Compound, Symmetry, System, Theory, Remark, Defect formation enthalpy ΔHf [eV]
cubic strontium pyrotantalate, Fd-3m, "neutral Vac_O (next to 4 Sr), vs. pure elements, 44 atoms/cell", DFT (PBE), -, 5.41
trigonal GaAl5N6, P31m, "neutral Ga_N (site 1 of 3), vs. pure elements, 36 atoms/cell", DFT (PBE), -, 9.78
hexagonal NbSSe, P-6m2, "neutral Vac_Se, vs. pure elements, 24 atoms/cell", PBE+D3(BJ), -, 2.41
hexagonal boron nitride, P-6m2, "neutral N_i, supercell of 48 atoms, under boron-rich conditions", rSCAN, doubtful: it includes the strain energy of another functional's geometry, 8.27
hexagonal WMoSe4, P-6m2, "neutral Vac_Se (next to 3 W), vs. pure elements, 24 atoms/cell", r2SCAN+D3(BJ), -, 3.33
chalcopyrite magnesium silicon arsenide, I-42d, "neutral Si_Mg, vs. pure elements, 32 atoms/cell", LAK, doubtful: it includes the strain energy of another functional's geometry, 3.33
CuCrHfSe4, P2/m, "neutral Se interstitial, 28-atom cell, from the pure elements", DFT (PBEsol), -, 3.03
SrBiTe2F, -, "neutral Vac_F in a sheet, vs. pure elements, 20 atoms/cell", r2SCAN meta-GGA, doubtful: it includes the strain energy of another functional's geometry, 6.36
monoclinic Sc5InN6, P2/m, "neutral Vac_N (site 3 of 4), vs. pure elements, 24 atoms/cell", PET-OMat-S (machine-learned potential), -, 3.91
B2 TiZn, Pm-3m, "neutral Zn_Ti, supercell of 32 atoms, under titanium-rich conditions", MACE-MPA-0+D3(BJ) (machine-learned potential), -, 0.81
orthorhombic LaAu2, Imma, "neutral Vac_La, supercell of 24 atoms, under lanthanum-rich conditions", DFT (PBE), -, 3.05
CuAl2S4, -, "neutral Vac_Al (4-fold site) in a sheet, vs. pure elements, 28 atoms/cell", PET-OMat-S (machine-learned potential), -, 3.03
orthorhombic WRu2IrO8, Cmmm, "neutral Vac_O (next to 1 Ir and 2 Ru), vs. pure elements, 24 atoms/cell", DFT (PBE), doubtful: it includes the strain energy of another functional's geometry, 3.06
cubic Mg3Cu3As4, P-43m, "neutral Vac_Mg, vs. pure elements, 40 atoms/cell", DFT-LDA, doubtful: it includes the strain energy of another functional's geometry, 1.64
tetragonal YMgBiSb, P4/nmm, "neutral Vac_Mg, vs. pure elements, 32 atoms/cell", DFT (PBE), -, -0.21
Si5C, I-4m2, "neutral Cu interstitial, 30-atom cell, Si-rich", DFT-LDA, doubtful: it includes the strain energy of another functional's geometry, 0.68
tetragonal LiCu3, I4/mmm, "neutral Vac_Li, supercell of 32 atoms, under copper-rich conditions", DFT (PBE), -, 1.17
Mo2S3Se, Pmn21, "neutral S vacancy (site 1 of 3), 24-atom cell, from the pure elements", r2SCAN+rVV10, doubtful: it includes the strain energy of another functional's geometry, 3.32
W2MoSi6, Fmmm, "neutral Si vacancy (next to 3 Mo, 5 Si and 2 W), 27-atom cell, from the pure elements", PET-MAD-S 1.6 (machine-learned potential), -, 1.92
Na6O2BrCl, Fm-3m, "neutral Br vacancy, 40-atom cell, from the pure elements", SevenNet-0 (machine-learned potential), -, 3.23
Mg2GeSiN4, Pc, "neutral Si-on-Ge antisite, 32-atom cell, from the pure elements", r2SCAN+D3(BJ), doubtful: it includes the strain energy of another functional's geometry, -2.72
monoclinic Sc2TiSiO7, Cm, "neutral Vac_O (site 3 of 5), vs. pure elements, 33 atoms/cell", DFT (PBEsol), doubtful: it includes the strain energy of another functional's geometry, 5.62
Mg4CdZnO6, P2/m, "neutral O vacancy (site 3 of 4), 24-atom cell, from the pure elements", DFT (PBEsol), -, 6.66
HfW2NbO8, P2/m, "neutral W vacancy, 24-atom cell, from the pure elements", r2SCAN meta-GGA, -, 0.27
hexagonal CaMg2, P63/mmc, "neutral Mg_Ca, supercell of 36 atoms, under magnesium-rich conditions", PET-OMat-S (machine-learned potential), -, 0.18
rhombohedral Ge3Si3N8, R3, "neutral Vac_Ge, vs. pure elements, 28 atoms/cell", DFT (PBEsol), -, 8.53
hexagonal CsSr2AsCl2, P-6m2, "neutral Sr_Cs, vs. pure elements, 24 atoms/cell", DFT (PBEsol), -, 1.20
trigonal CdZnS2, P3m1, "neutral Vac_S (next to 3 Cd and 1 Zn), vs. pure elements, 36 atoms/cell", DFT (PBEsol), -, 1.96
tetragonal BaCuRuAs2, I-4m2, "neutral Ru_Cu, vs. pure elements, 25 atoms/cell", RPBE, doubtful: it includes the strain energy of another functional's geometry, -0.81
hexagonal WMoS2Se2, P-6m2, "neutral Vac_Mo, vs. pure elements, 24 atoms/cell", PET-OMat-S+D3(BJ) (machine-learned potential), -, 6.46
rhombohedral BaHfAl4, R3m, "neutral Al_Hf, in-plane strain: +1% biaxial, plane: (111), cell size: 24 atoms, μi = μi(pure element)", DFT (PBEsol), doubtful: it includes the strain energy of another functional's geometry, 0.24
monoclinic InGaAl2N4, Pm, "neutral Vac_In, vs. pure elements, 32 atoms/cell", DFT (PBE), doubtful: it includes the strain energy of another functional's geometry, 5.29